DFT results

DFT (LDA) run on Bi3InS3Se3 (space group R3m), +2% biaxial strain in the (001) plane, other dimensions held finished: mean electron effective mass = 0.18 electron masses
DFT-PBEsol run on LaScGeI₂, nanosheet (remark: doubtful) finished: ionization potential = 4.66 eV
DFT-r2SCAN run on SnPbSi2O8 (space group Imm2) finished: mean electron effective mass = 0.26 electron masses
rVV10 run on GaB₂N₂P (space group Cm) finished: density = 3.016 g/cm³, mean distance to the nearest neighbour = 1.615 Å, lattice constant a = 5.232 Å, lattice constant b = 7.163 Å, lattice constant c = 5.034 Å, β of the conventional cell = 118.7 °